compound; symmetry; method; remark; electronic contribution to the Pockels coefficient r51 [pm/V]; electronic contribution to the Pockels coefficient r33 [pm/V]; electronic contribution to the Pockels coefficient r13 [pm/V]
Ca₄OCl₆; P6₃mc; r2SCAN; signs depend on the cell's orientation; -0.06; 0.06; -0.06